| crystal | case | functional | remark | result |
|---|---|---|---|---|
| Si–Br bond-breaking reaction of SiH2(SiH3)–Br, a cluster model for Si following halogen-based etching, with HF2⁻(aq) | extra explicit waters: 3, etchant: 1 M, mechanism: associative | ωB97M-V/C-PCM//B3LYP-D4 | this method missed its lab check | Gibbs free energy of the reactant complex relative to the separated reactants at 25 °C 35.8 kJ/mol; relative Gibbs energy of the intermediate adduct (25 °C, separated reactants taken as zero) -31.9 kJ/mol; Gibbs energy of the second transition state relative to the separated reactants (Si-O forms and Si-Br breaks, 25 °C) -18.9 kJ/mol; free energy of the product complex with respect to the isolated reactants at 25 °C -51.5 kJ/mol |
| In–N bond cleavage by aqueous H3PO4 in [In(OH)3–NH2]⁻ (a cluster model of InN in alkaline solution) | 1 M etchant, 3 more waters treated explicitly, bond from the metal to the incoming group forms first | LC-ωPBE-D3(BJ)/SMD//B3LYP-D4 | this method missed its lab check; includes the metal's uptake of water; the metal may hold too few waters | Gibbs free energy of the reactant complex relative to the separated reactants at 25 °C -124.1 kJ/mol; G(TS1) − G(separated reactants) for In–O formation at 25 °C -108.3 kJ/mol; intermediate free energy referenced to the free reactants (bond not yet broken, entering group other than water bonded to the metal, 25 °C) -141.0 kJ/mol; G_rel(TS2) at 25 °C (In–N bond rupture, isolated reactants = 0) -91.0 kJ/mol; free energy of the product complex with respect to the isolated reactants at 25 °C -115.2 kJ/mol |
| Ga–Sb bond cleavage in GaCl2(H2O)-SbH2 (a cluster model of GaSb) by HCl in aqueous solution | 3 extra explicit H2O, [preassociated etchant] = 1 M, via initial coordination of the entering group to the metal | PBE0-D3(BJ)/SMD//B3LYP-D4 | this method missed its lab check; includes the metal's uptake of water; the metal may hold too few waters | Gibbs free energy of the reactant complex relative to the separated reactants at 25 °C 3.9 kJ/mol; Gibbs free energy change from the isolated reactants to the first transition state, where the gallium–chlorine bond forms and the gallium–oxygen bond breaks, at 25 °C 38.8 kJ/mol; relative Gibbs energy of intermediate 1 (bond intact, new group other than H2O on the metal center, 25 °C, separated reactants = 0) -18.3 kJ/mol; free energy of the hydrogen-transfer transition state TS2 with respect to the isolated reactants at 25 °C 48.7 kJ/mol; relative free energy of the bond-intact second intermediate bearing a new non-aqua ligand on the metal (25 °C, sum of isolated reactants set to zero) 29.3 kJ/mol; G(TS3, Ga-Sb breaking) − ΣG(isolated reactants) at 25 °C 50.7 kJ/mol |
| the aqueous cleavage of the Si-O bond of Si(OH)3-OSiH3 (a cluster model of SiO2) by HF | 4 further explicit waters, etchant at 1 mol/L, associative path | PBE0-D3(BJ)/SMD//B3LYP-D4 | this method missed its lab check | Gibbs free energy of the reactant complex relative to the separated reactants at 25 °C 17.0 kJ/mol; G(TS1) − G(separated reactants) for Si–F formation at 25 °C 56.9 kJ/mol; Gibbs free energy of the first intermediate (adduct) relative to the separated reactants at 25 °C 41.0 kJ/mol; free energy of intermediate 2 (an adduct) with respect to the isolated reactants at 25 °C 43.5 kJ/mol; free energy of the product complex with respect to the isolated reactants at 25 °C 10.8 kJ/mol |
| Si(OH)3–CH3 + HF·H3O⁺ (aqueous Si–C cleavage, low-k OSG cluster model) | reactants plus 3 explicit H2O, preformed etchant complex conc. 1 M, associative mechanism | ωB97M-V/SMD//B3LYP-D4 | this method missed its lab check | Gibbs free energy of the reactant complex relative to the separated reactants at 25 °C 22.4 kJ/mol; relative Gibbs free energy of TS1 (Si-F bond forming and 3 H transfers, 25 °C, separated reactants set to zero) 64.7 kJ/mol; relative Gibbs energy of the intermediate adduct (25 °C, separated reactants taken as zero) 16.8 kJ/mol; Gibbs energy at 25 °C of the second activated complex (Si–C bond scission and 2 hydrogen transfers) taking the separated reactants as zero 157.7 kJ/mol; free energy of the product complex with respect to the isolated reactants at 25 °C -89.0 kJ/mol |
| the aqueous cleavage of the Sn-O bond of Sn(OH)3-OSn(OH)3 (a cluster model of SnO2) by OH⁻ | 4 further explicit waters, etchant at 1 mol/L, hydrolysis | LC-ωPBE-D3(BJ)/SMD//B3LYP-D4 | this method missed its lab check; includes the metal's uptake of water; the metal may hold too few waters; forms with a further bridge, which can be much lower, were left out | Gibbs free energy of the reactant complex relative to the separated reactants at 25 °C -124.5 kJ/mol; ΔG‡ (Sn–O cleavage, 25 °C, vs. separated reactants) -80.7 kJ/mol; free energy of the product complex with respect to the isolated reactants at 25 °C -95.1 kJ/mol |
| Si–O bond cleavage in Si(OH)2F-OSiH3 (a cluster model of SiO2) by OH⁻ in aqueous solution | extra explicit waters: 2, etchant: 1 M, mechanism: associative | ωB97M-V/SMD//B3LYP-D4 | this method missed its lab check | Gibbs free energy of the reactant complex relative to the separated reactants at 25 °C -36.0 kJ/mol; G(TS1) − G(separated reactants) for Si–O formation at 25 °C 19.8 kJ/mol; relative Gibbs energy of the intermediate adduct (25 °C, separated reactants taken as zero) -40.8 kJ/mol; G_rel(TS2) at 25 °C (Si–O bond rupture, isolated reactants = 0) -8.6 kJ/mol; free energy of the product complex with respect to the isolated reactants at 25 °C -30.5 kJ/mol |
| Si–O bond cleavage in Si(OH)3-OSi(OH)3 (a cluster model of SiO2) by HF2⁻ in aqueous solution | extra explicit waters: 6, etchant: 1 M, mechanism: associative | PBE0-D3(BJ)/SMD//B3LYP-D4 | this method missed its lab check | Gibbs free energy of the reactant complex relative to the separated reactants at 25 °C -10.5 kJ/mol; G(TS1) − G(separated reactants) for Si–F formation at 25 °C 41.0 kJ/mol; relative Gibbs energy of the intermediate adduct (25 °C, separated reactants taken as zero) 15.0 kJ/mol; Gibbs energy of the Si–O cleavage/H-transfer transition state TS2 at 25 °C relative to the reactants at infinite separation 33.0 kJ/mol; free energy of the product complex with respect to the isolated reactants at 25 °C -6.7 kJ/mol |
| aqueous cleavage of the Si-N bond of SiF2-NH in the ring SiF2NH(SiH2NH)2 (a cluster model of silicon nitride) by HF with H3O⁺ | reactants plus 3 explicit H2O, preformed etchant complex conc. 1 M, associative mechanism | PBE0-D3(BJ)/SMD//B3LYP-D4 | this method missed its lab check | Gibbs free energy of the reactant complex relative to the separated reactants at 25 °C 26.8 kJ/mol; Gibbs free energy of the first intermediate (adduct) relative to the separated reactants at 25 °C 13.4 kJ/mol; Gibbs free energy of TS2 (2 H transfers) relative to the separated reactants at 25 °C 24.7 kJ/mol; free energy of intermediate 2 (an adduct) with respect to the isolated reactants at 25 °C -12.4 kJ/mol; G(TS3, Si-N breaking) − ΣG(isolated reactants) at 25 °C -1.9 kJ/mol; free energy of the product complex with respect to the isolated reactants at 25 °C -76.5 kJ/mol |
| wet-chemical oxidation of the silicon–germanium bond in Si(OH)3–GeH3 (SiGe cluster model) by aqueous peracetic acid | multistep oxidation in 1 M etchant with 3 extra explicit solvent waters | ωB97M-V/C-PCM//B3LYP-D4 | this method missed its lab check | Gibbs free energy of the reactant complex relative to the separated reactants at 25 °C 18.3 kJ/mol; ΔG‡(TS1) vs. separated reactants (Si–O formation + H transfer, 25 °C) 102.0 kJ/mol; Gibbs free energy of the first intermediate (adduct) relative to the separated reactants at 25 °C 72.9 kJ/mol; free energy of intermediate 2 (an adduct) with respect to the isolated reactants at 25 °C 47.2 kJ/mol; Gibbs energy of the third transition state relative to the separated reactants (Ge-O forms, Si-Ge breaks, O-O breaks and H transfer, 25 °C) 79.4 kJ/mol; free energy of the product complex with respect to the isolated reactants at 25 °C -455.7 kJ/mol |
| aqueous-phase acidic hydrolysis of the silicon–nitrogen bond by H3O⁺ in silicon nitride modeled as the Si(OH)2F-NHSiH3 cluster | extra explicit waters: 3, etchant: 1 M, mechanism: associative | DLPNO-CCSD(T)/CBS//B3LYP-D4 plus ωB97M-V/SMD solvation | this method missed its lab check | Gibbs free energy of the reactant complex relative to the separated reactants at 25 °C 37.8 kJ/mol; G(TS1) − G(separated reactants) for Si–O formation at 25 °C 49.7 kJ/mol; Gibbs free energy of the first intermediate (adduct) relative to the separated reactants at 25 °C 22.1 kJ/mol; free energy of the hydrogen-transfer transition state TS2 with respect to the isolated reactants at 25 °C 27.6 kJ/mol; free energy of intermediate 2 (an adduct) with respect to the isolated reactants at 25 °C 24.2 kJ/mol; G(TS3, Si-N breaking) − ΣG(isolated reactants) at 25 °C 37.9 kJ/mol |
| the aqueous cleavage of the Si-N bond of Si(NHSiH3)(NH2)2-NH2 (a cluster model of silicon nitride) by OH⁻ | 3 further explicit waters, etchant at 1 mol/L, associative path | ωB97M-V/C-PCM//B3LYP-D4 | this method missed its lab check | Gibbs free energy of the reactant complex relative to the separated reactants at 25 °C 32.8 kJ/mol; G(TS1) − G(separated reactants) for Si–O formation at 25 °C 63.7 kJ/mol; Gibbs free energy of the first intermediate (adduct) relative to the separated reactants at 25 °C 41.9 kJ/mol; free energy of the hydrogen-transfer transition state TS2 with respect to the isolated reactants at 25 °C 48.3 kJ/mol; free energy of intermediate 2 (an adduct) with respect to the isolated reactants at 25 °C 26.2 kJ/mol; free energy of the product complex with respect to the isolated reactants at 25 °C -29.4 kJ/mol |
| aqueous Si(OH)3-CH2SiH3 + HF2⁻ reaction (Si-C bond broken, SiC or SiCO cluster model) | 1 further explicit water, etchant at 1 mol/L, associative path | DLPNO-CCSD(T)/CBS//B3LYP-D4 plus ωB97M-V/SMD solvation | this method missed its lab check; with so few waters the separated reactants lie too high, so the etchant seems too reactive | Gibbs free energy of the reactant complex relative to the separated reactants at 25 °C 9.5 kJ/mol; G(TS1) − G(separated reactants) for Si–F formation at 25 °C 57.3 kJ/mol; relative Gibbs energy of the intermediate adduct (25 °C, separated reactants taken as zero) 42.9 kJ/mol; Gibbs energy at 25 °C of the second transition state, where the Si–C bond is cleaved and hydrogen is transferred, referenced to infinitely separated reactants 137.6 kJ/mol; free energy of the product complex with respect to the isolated reactants at 25 °C -73.2 kJ/mol |
| acid hydrolysis of the Ga–P bond in the GaP cluster model Ga(OH)2(H2O)-PH2 by aqueous H3O⁺ | 6 additional explicit water molecules, 1 M etchant, hydrolysis | LC-ωPBE-D3(BJ)/SMD//B3LYP-D4 | this method missed its lab check; includes the metal's uptake of water; the metal may hold too few waters | Gibbs free energy of the reactant complex relative to the separated reactants at 25 °C -30.6 kJ/mol; Gibbs energy of the first transition state relative to the separated reactants (2 H transfers, 25 °C) 27.4 kJ/mol; Gibbs free energy of the intermediate (bond intact, no new ligand other than water on the metal) relative to the separated reactants at 25 °C -15.8 kJ/mol; free energy of the product complex with respect to the isolated reactants at 25 °C -29.8 kJ/mol |
| aqueous cleavage of the Ti-N bond of Ti(NH2)3-NHTi(NH2)3 (a cluster model of a nitrogen-rich nitride of Ti) by HO2⁻ (keeping its O-O bond) | 3 extra explicit H2O, [etchant] = 1 M, direct route, no adduct | r2SCAN-D4/SMD//B3LYP-D4 | this method missed its lab check; includes the metal's uptake of water; the metal may hold too few waters; forms with a further bridge, which can be much lower, were left out | Gibbs free energy of the reactant complex relative to the separated reactants at 25 °C -283.2 kJ/mol; ΔGTS vs. isolated reactants (Ti–O formation + Ti–N scission, T = 25 °C) -263.3 kJ/mol; free energy of the product complex with respect to the isolated reactants at 25 °C -331.2 kJ/mol |
| aqueous-phase Ge–Ge cleavage reaction of GeHF2-GeH3 (a cluster model for Ge) with F⁻ | extra explicit waters: 3, etchant: 1 M, mechanism: associative | LC-ωPBE-D3(BJ)/SMD//B3LYP-D4 | this method missed its lab check | Gibbs free energy of the reactant complex relative to the separated reactants at 25 °C 42.3 kJ/mol; Gibbs free energy of the first intermediate (adduct) relative to the separated reactants at 25 °C 14.2 kJ/mol; relative free energy of TS2 at 25 °C (Ge-O bond formation, separated reactants taken as zero) 73.6 kJ/mol; free energy of intermediate 2 (an adduct) with respect to the isolated reactants at 25 °C 68.6 kJ/mol; Gibbs energy of the third transition state relative to the separated reactants (Ge-Ge breaks, 25 °C) 147.8 kJ/mol; Gibbs energy at 25 °C of the third reaction intermediate (bond broken, new group bonded to the center) minus that of the separated reactants 132.5 kJ/mol |
| W–O bond cleavage in WO2(OH)-OWO2OH (a cluster model of WO3) by OH⁻ in aqueous solution | 3 additional explicit water molecules, 1 M etchant, hydrolysis | LC-ωPBE-D3(BJ)/SMD//B3LYP-D4 | this method missed its lab check; includes the metal's uptake of water; the metal may hold too few waters; forms with a further bridge, which can be much lower, were left out | Gibbs free energy of the reactant complex relative to the separated reactants at 25 °C -115.1 kJ/mol; ΔG‡ (W–O cleavage, 25 °C, vs. separated reactants) -68.1 kJ/mol; free energy of the product complex with respect to the isolated reactants at 25 °C -76.6 kJ/mol |
| Ge–F bond-breaking reaction of Ge(OH)3-F with H3PO4 in water | extra explicit waters: 3, etchant: 1 M, mechanism: associative | ωB97M-V/SMD//B3LYP-D4 | this method missed its lab check | Gibbs free energy of the reactant complex relative to the separated reactants at 25 °C 16.9 kJ/mol; relative Gibbs free energy of TS1 (Ge-O bond forming and 2 H transfers, 25 °C, separated reactants set to zero) 31.2 kJ/mol; relative Gibbs energy of the intermediate adduct (25 °C, separated reactants taken as zero) 2.8 kJ/mol; Gibbs energy of the Ge–F cleavage/H-transfer transition state TS2 at 25 °C relative to the reactants at infinite separation 40.7 kJ/mol; free energy of the product complex with respect to the isolated reactants at 25 °C 31.6 kJ/mol |
| Ge–H bond rupture by H2O attack on the Ge model cluster GeH(GeH3)2–H in liquid water | no further explicit waters, etchant at 1 mol/L, direct path with no adduct | ωB97M-V/SMD//B3LYP-D4 | this method missed its lab check | Gibbs free energy of the reactant complex relative to the separated reactants at 25 °C 11.9 kJ/mol; ΔG(separated reactants → TS) at 25 °C for Ge–H rupture accompanied by Ge–O formation and H transfer 212.4 kJ/mol; free energy of the product complex with respect to the isolated reactants at 25 °C 18.7 kJ/mol |
| the aqueous cleavage of the Ga-O bond of Ga(OH)2(H2O)-OGa(OH)2(H2O) (a cluster model of Ga2O3) by HO2⁻ (keeping its O-O bond) | 3 further explicit waters, etchant at 1 mol/L, a path on which the metal first binds the new group | ωB97M-V/C-PCM//B3LYP-D4 | this method missed its lab check; includes the metal's uptake of water; the metal may hold too few waters; forms with a further bridge, which can be much lower, were left out | Gibbs free energy of the reactant complex relative to the separated reactants at 25 °C -73.7 kJ/mol; G(TS1) − G(separated reactants) for Ga–O formation at 25 °C -32.3 kJ/mol; relative Gibbs energy of intermediate 1 (bond intact, new group other than H2O on the metal center, 25 °C, separated reactants = 0) -39.1 kJ/mol; free energy of the hydrogen-transfer transition state TS2 with respect to the isolated reactants at 25 °C -39.8 kJ/mol; relative free energy of the bond-intact second intermediate bearing a new non-aqua ligand on the metal (25 °C, sum of isolated reactants set to zero) -48.2 kJ/mol; free energy of the third transition state (2 hydrogen transfers) relative to the isolated reactants at 25 °C -35.5 kJ/mol |
| F⁻-induced scission of the Hf–O bond of Hf(OH)3-OSi(OH)3 (a model cluster for Hf silicate) in water | 1 M etchant, 3 more waters treated explicitly, bond from the metal to the incoming group forms first | ωB97M-V/SMD//B3LYP-D4 | this method missed its lab check; includes the metal's uptake of water; the metal may hold too few waters; forms with a further bridge, which can be much lower, were left out | Gibbs free energy of the reactant complex relative to the separated reactants at 25 °C -22.0 kJ/mol; G(TS1) − G(separated reactants) for Hf–F formation at 25 °C 1.9 kJ/mol; relative Gibbs energy of intermediate 1 (bond intact, new group other than H2O on the metal center, 25 °C, separated reactants = 0) -73.8 kJ/mol; Gibbs free energy of TS2 (2 H transfers) relative to the separated reactants at 25 °C -35.2 kJ/mol; relative free energy of the bond-intact second intermediate bearing a new non-aqua ligand on the metal (25 °C, sum of isolated reactants set to zero) -44.9 kJ/mol; G(TS3, Hf-O breaking) − ΣG(isolated reactants) at 25 °C -19.8 kJ/mol |
| aqueous oxidation of the Si-C bond of Si(OH)3-CH3 (a cluster model of a low-k organosilicate) by H2O2 with F⁻ | 3 extra explicit H2O, preassociated etchant at 1 mol/L, multistep oxidation | ωB97M-V/C-PCM//B3LYP-D4 | this method missed its lab check | Gibbs free energy of the reactant complex relative to the separated reactants at 25 °C 2.7 kJ/mol; ΔG‡(TS1) vs. separated reactants (Si–O formation + H transfer, 25 °C) 65.6 kJ/mol; relative Gibbs energy of the intermediate adduct (25 °C, separated reactants taken as zero) 59.9 kJ/mol; free energy of the product complex with respect to the isolated reactants at 25 °C -330.2 kJ/mol |
| the aqueous oxidation of the Ge-Ge bond of GeH(GeH3)(SiH3)-GeH3 (a cluster model of SiGe) by HO2⁻ | 3 further explicit waters, etchant at 1 mol/L, one-step oxidation | LC-ωPBE-D3(BJ)/SMD//B3LYP-D4 | this method missed its lab check | Gibbs free energy of the reactant complex relative to the separated reactants at 25 °C 14.5 kJ/mol; Gibbs energy of the transition state relative to the separated reactants (2 Ge-O bonds form, Ge-Ge breaks and O-O breaks, 25 °C) 152.1 kJ/mol; free energy of the product complex with respect to the isolated reactants at 25 °C -310.2 kJ/mol |
| cleavage by H3PO4 in water of the Si–N bond of a corner Si(OH)-NH unit in the silicon nitride cage cluster Si4(NH)6 with its remaining corners capped by H | extra explicit waters: 3, etchant: 1 M, mechanism: associative | ωB97M-V/SMD//B3LYP-D4 | this method missed its lab check | Gibbs free energy of the reactant complex relative to the separated reactants at 25 °C -13.3 kJ/mol; G(TS1) − G(separated reactants) for Si–O formation at 25 °C -2.8 kJ/mol; relative Gibbs energy of the intermediate adduct (25 °C, separated reactants taken as zero) -25.7 kJ/mol; G_rel(TS2) at 25 °C (Si–N bond rupture, isolated reactants = 0) -17.0 kJ/mol; free energy of the product complex with respect to the isolated reactants at 25 °C -123.5 kJ/mol |